First-principles data

Task: estimate the r2SCAN result for Ta3SeS8 (P21/m).
Answer: ρ × λ 19.6 10⁻¹⁶ Ω m², (ρλ)_min (best transport axis) 9.6 10⁻¹⁶ Ω m², resistivity times electron mean free path along the axis where the product is largest 177.7 10⁻¹⁶ Ω m² and transport spin polarization (negative if minority spins dominate) 0.00 %

Q: What does r2SCAN give for Al2Ru3Mo5 (#123)?
A: The ρ × λ is 15.0 10⁻¹⁶ Ω m², the (ρλ)_min (best transport axis) is 11.8 10⁻¹⁶ Ω m², the resistivity times electron mean free path along the axis where the product is largest is 32.7 10⁻¹⁶ Ω m² and the transport spin polarization (negative if minority spins dominate) is 0.00 %.

Task: estimate the r2SCAN result for Ta2LiN3 (#193).
Answer: ρ × λ 36.5 10⁻¹⁶ Ω m², (ρλ)_min (best transport axis) 30.6 10⁻¹⁶ Ω m², resistivity times electron mean free path along the axis where the product is largest 58.8 10⁻¹⁶ Ω m² and transport spin polarization (negative if minority spins dominate) 0.00 %

Task: estimate the r2SCAN+rVV10 result for Cu2Ge3As2Te2 (Pc).
Answer: ρ × λ 36.5 10⁻¹⁶ Ω m², (ρλ)_min (best transport axis) 20.5 10⁻¹⁶ Ω m² and transport spin polarization (negative if minority spins dominate) 0.00 %

Q: What does PBEsol give for ordered Zr0.5Ti0.5 (#51)?
A: The ρ × λ is 12.5 10⁻¹⁶ Ω m², the (ρλ)_min (best transport axis) is 12.1 10⁻¹⁶ Ω m², the resistivity times electron mean free path along the axis where the product is largest is 13.2 10⁻¹⁶ Ω m² and the transport spin polarization (negative if minority spins dominate) is 0.00 %.

Q: What does r2SCAN give for Ta3Nb3Te8 (P-6)?
A: The ρ × λ is 43.6 10⁻¹⁶ Ω m², the (ρλ)_min (best transport axis) is 15.8 10⁻¹⁶ Ω m², the resistivity times electron mean free path along the axis where the product is largest is 359.9 10⁻¹⁶ Ω m² and the transport spin polarization (negative if minority spins dominate) is 0.00 %.

Task: estimate the r2SCAN result for Ca3Ba3Na (#107).
Answer: ρ × λ 56.0 10⁻¹⁶ Ω m², (ρλ)_min (best transport axis) 48.5 10⁻¹⁶ Ω m², resistivity times electron mean free path along the axis where the product is largest 81.5 10⁻¹⁶ Ω m² and v_F (rms) 2.61 10⁵ m/s

Task: estimate the PBEsol result for Ni8LaSr2CsP8 (#129).
Answer: ρ × λ 13.9 10⁻¹⁶ Ω m², (ρλ)_min (best transport axis) 9.3 10⁻¹⁶ Ω m², resistivity times electron mean free path along the axis where the product is largest 803.6 10⁻¹⁶ Ω m², transport spin polarization (negative if minority spins dominate) 0.00 % and intermediate plasma frequency ω_p normalized to the smallest ω_p 9.5

Task: estimate the r2SCAN+D4 result for Au4PtH (#166).
Answer: ρ × λ 10.2 10⁻¹⁶ Ω m², (ρλ)_min (best transport axis) 7.6 10⁻¹⁶ Ω m², resistivity times electron mean free path along the axis where the product is largest 32.6 10⁻¹⁶ Ω m² and transport spin polarization (negative if minority spins dominate) 0.00 %